Computed values

Crystal  Space group  Method  Result
La2Sc2Bi2P  I4/mmm  r2SCAN+rVV10  magnitude of CQ(Sc) 50.7 MHz; highest pure quadrupole resonance frequency of scandium 10.8 MHz; Bi-site Vzz -3.13 ×10²¹ V/m²; (Vxx − Vyy)/Vzz at the Bi site 0.00; magnitude of CQ(Bi) 32.0 MHz; highest pure quadrupole resonance frequency of bismuth 5.33 MHz
NaCrHfO4  Imma  r2SCAN+U  magnitude of CQ(Cr) 6.01 MHz; highest pure quadrupole resonance frequency of chromium 3.15 MHz; Hf-site Vzz -35.0 ×10²¹ V/m²; (Vxx − Vyy)/Vzz at the Hf site 0.13; magnitude of CQ(Hf) 2848 MHz; highest pure quadrupole resonance frequency of hafnium 609 MHz
LaRuPd2Ga4  R-3m  DFT (r2SCAN)  magnitude of CQ(Ru) 7.44 MHz; highest pure quadrupole resonance frequency of ruthenium 2.23 MHz; Pd-site Vzz -1.58 ×10²¹ V/m²; (Vxx − Vyy)/Vzz at the Pd site 0.00; magnitude of CQ(Pd) 25.3 MHz; highest pure quadrupole resonance frequency of palladium 7.59 MHz
Cu2MnTi3Se8  R-3m  DFT (r2SCAN)  magnitude of CQ(Mn) 0.972 MHz; highest pure quadrupole resonance frequency of manganese 0.291 MHz; Ti-site Vzz 1.88 ×10²¹ V/m²; (Vxx − Vyy)/Vzz at the Ti site 0.31; magnitude of CQ(Ti) 11.2 MHz; highest pure quadrupole resonance frequency of titanium 2.38 MHz
Ni2CuZn  Cm  DFT (r2SCAN)  magnitude of CQ(Zn) 6.78 MHz; highest pure quadrupole resonance frequency of zinc 1.88 MHz
Ti2PtCu  P4/mmm  DFT (r2SCAN)  magnitude of CQ(Cu) 8.95 MHz; highest pure quadrupole resonance frequency of copper 4.47 MHz
CsGdHgS3  Cmcm  r2SCAN+rVV10  magnitude of CQ(Gd) 212 MHz; highest pure quadrupole resonance frequency of gadolinium 110 MHz
Ca2Zn  I4/mmm  DFT (r2SCAN)  magnitude of CQ(Zn) 0.732 MHz; highest pure quadrupole resonance frequency of zinc 0.220 MHz